1. TePI (#156): r²SCAN+D3(BJ) hole effective mass (harmonic mean over directions) 0.425 m_0
2. Sn2Be2SSe3 (P3m1): r2SCAN (remark: doubtful: the gap is so narrow that the bands may be inverted) hole effective mass (harmonic mean over directions) 0.664 m_0